Simulation summary

[r2SCAN+rVV10] rhombohedral sodium lithium lanthanum bromide (Na2LiLaBr6) (space group R3, No. 146): electron density of states mass = 45 m_e, effective density of conduction states at 300 K = 7.5e+21 per cm³, distance to the next conduction band = 0.03 eV, hole mass = 5.3 m_e, hole density of states mass = 7.1 m_e, effective density of valence states at 300 K = 4.8e+20 per cm³